Q: What does r2SCAN meta-GGA give for tetragonal As₂Ni₇Ta [I4/mmm]?
A: The DOS at E_F with SOC is 0.56 per eV per atom.

Q: What does r2SCAN meta-GGA give for tetragonal P₂Ru₂Sc [I4/mmm]?
A: The formation energy is -1.04 eV per atom.